First-principles data

HfMoS3Te (#156) by rVV10 → C33 53.52 GPa, C44 8.11 GPa, Poisson's ratio (Voigt–Reuss–Hill average) 0.301
Sc3Zn2Ga (#164) by PBEsol → C33 190.4 GPa, C44 42.12 GPa, intraband plasma frequency ωp (isotropic average) 3.577 eV, ωp (basal plane) 3.612 eV, intraband plasma frequency ωp (E ∥ c) 3.506 eV, orientation-averaged ρλ product 13.20 10⁻¹⁶ Ω m²
ScTi2Al4 (#139) by PBEsol → C33 166.3 GPa, C44 78.89 GPa, Poisson's ratio (Voigt–Reuss–Hill average) 0.232, polycrystalline longitudinal sound velocity 7.527 km s⁻¹, transverse elastic wave velocity in the polycrystal 4.448 km s⁻¹, Debye temperature from elastic constants 568.5 K
ZnRh2NiC (P4/mmm) by PBEsol → C33 393.2 GPa, C44 71.38 GPa, Poisson's ratio (Voigt–Reuss–Hill average) 0.317, polycrystalline longitudinal sound velocity 6.231 km s⁻¹, transverse elastic wave velocity in the polycrystal 3.228 km s⁻¹, Debye temperature from elastic constants 472.4 K